{"formula": "Sr₂Cu₃InSn₄", "sg": "P-4m2", "case": "Zn replacing Cu (ZnCu) (5-fold site), sublattice concentration 1/12", "xc": "DFT (PBEsol)", "substitutional energy [eV]": 0.03}
{"formula": "V₅Ir", "sg": "Cmmm", "case": "(0 1 0) slab, 18.7-Å-thick slab", "xc": "r2SCAN+SOC", "D(E) averaged from about 0.2 eV below to about 0.2 eV above EF [states/eV per atom]": 0.897}
{"formula": "MnIr2Al4", "sg": "R-3m", "xc": "MACE-MPA-0 (machine-learned potential)", "remark": "without LO-TO splitting", "highest phonon wavenumber at q = 0 (without LO–TO splitting) [cm⁻¹]": 349}
{"formula": "Ir₃Co", "sg": "P-6m2", "case": "(11-20) slab, 6.7-Å-thick slab", "xc": "DFT (r2SCAN)", "remark": "doubtful", "E_surf [J m-2]": 2.95}
{"formula": "Cu2NiSnO4", "sg": "P2/m", "case": "Zn substituting for Cu (site 1 of 2), 1 in 8", "xc": "r2SCANh", "remark": "doubtful: the moment doesn't fit the electron count, so bands are partly filled on this k-mesh", "theoretical largest eigenvalue gap in the neighborhood of the Fermi level [eV]": 1.106, "theoretical electronic gap between occupied and empty levels [eV]": 0.000, "total spin magnetic moment of the cell [μB]": 8, "largest local spin magnetic moment μ_spin [μB]": 1.719}
{"formula": "NiVO₄", "sg": "Imma", "xc": "EV93", "largest local spin magnetic moment μ_spin [μB]": 0.778}
{"formula": "SrAg2Al5", "sg": "Immm", "case": "neutral Sr vacancy, 32-atom cell, from the pure elements", "xc": "PET-OMAD-S (machine-learned potential)", "formation energy [eV]": 2.95}
{"formula": "NiCuAg₅Zn", "sg": "Pmmm", "xc": "DFT-LDA", "remark": "doubtful: it includes the strain energy of another functional's geometry", "formation enthalpy [eV per atom]": 0.12}
{"formula": "Pb₂SnSTe₂", "sg": "P-3m1", "case": "(11-20) slab, 8.8-Å-thick slab", "xc": "DFT-LDA", "electron affinity [eV]": 3.98}
{"formula": "Ga₃Al₄As₆Sb", "sg": "Imm2", "case": "neutral vacancy on the Ga sublattice (VGa) (site 2 of 3), 28-atom simulation cell", "xc": "DFT (r2SCAN)", "mean outward NN displacement Δr around the defect [Å]": -0.086, "maximum displacement of a host atom from its unrelaxed position [Å]": 0.146}
{"formula": "Chevrel-phase Mo₃Te₄", "case": "vanadium replacing Mo, sublattice concentration 1/12", "xc": "DFT (r2SCAN)", "theoretical electronic gap between occupied and empty levels [eV]": 0.000}
{"formula": "Hf₄Ti₁₅MnNb₄N₂₄", "sg": "I4mm", "xc": "r2SCAN+rVV10", "D(E) averaged from about 0.4 eV below to about 0.4 eV above EF [states/eV per atom]": 0.400, "spin polarization near the Fermi level [%]": -1.39, "largest local spin magnetic moment μ_spin [μB]": 3.920}
{"formula": "WMoGe₂", "sg": "P-6m2", "case": "(11-20) slab, 7.9-Å-thick slab", "xc": "DFT (PBEsol)", "E_surf [J m-2]": 2.36}
{"formula": "Ga₄B₃As₇", "sg": "Cm", "xc": "DFT (r2SCAN)", "lattice parameter a [Å]": 6.485, "length of lattice vector b [Å]": 3.744, "c lattice constant [Å]": 21.79}
{"formula": "Ga₆Te₅Se", "case": "2D sheet", "xc": "DFT-LDA", "remark": "doubtful", "ionization energy [eV]": 5.32}
{"formula": "Cu₂GeS₃", "sg": "Imm2", "case": "(0 1 0) slab, 5.5-Å-thick slab", "xc": "SG4", "electron affinity [eV]": 4.67}
{"formula": "AlSBr", "sg": "C2/m", "case": "neutral vacancy on the S sublattice (VS), 36-atom simulation cell", "xc": "HSE06+D3(BJ)", "theoretical largest eigenvalue gap in the neighborhood of the Fermi level [eV]": 3.258, "theoretical electronic gap between occupied and empty levels [eV]": 3.258}
{"formula": "MgRh2Ga4", "sg": "P42/mnm", "case": "neutral Ga vacancy, 28-atom cell, from the pure elements", "xc": "PET-OMat-S (machine-learned potential)", "formation energy [eV]": 1.56}
{"formula": "InGa4P4As", "sg": "R3m", "case": "neutral As-on-Ga antisite (site 4 of 4), 30-atom cell", "xc": "PBE0+SOC", "theoretical largest eigenvalue gap in the neighborhood of the Fermi level [eV]": 1.291, "theoretical electronic gap between occupied and empty levels [eV]": 1.291}
{"formula": "Zr₄NbZn₅", "sg": "P4/mmm", "xc": "PET-MAD-S 1.6 (machine-learned potential)", "lowest optical-branch frequency at the BZ center (negative for an imaginary mode) [cm⁻¹]": 54.43}
{"formula": "YbPtGe", "sg": "Pnma", "case": "(0 1 0) slab, 4.4-Å-thick slab", "xc": "DFT (r2SCAN)", "remark": "doubtful", "E_surf [J m-2]": 1.27}
{"formula": "Hf₄SeS", "sg": "P-6m2", "case": "Mo replacing Hf (MoHf) (3-fold site), sublattice concentration 1/16", "xc": "DFT (r2SCAN)", "lattice parameter a [Å]": 3.389, "c lattice constant [Å]": 11.94, "average distance from the dopant site to its 3 nearest neighbors [Å]": 2.514, "change in average atomic volume [%]": -1.580}
{"formula": "Ti₃Se₄", "sg": "P6₃/m", "case": "C replacing Se (CSe) (6-fold site), sublattice concentration 1/16", "xc": "DFT-LDA", "remark": "doubtful: the average over energy may be far from the value at the Fermi level itself, and can even change the other way", "D(E) averaged from about 0.4 eV below to about 0.4 eV above EF [states/eV per atom]": 0.648}
{"formula": "Pt₄SeS₃", "sg": "Pm-3m", "xc": "BEEF-vdW", "bulk modulus K [GPa]": 128}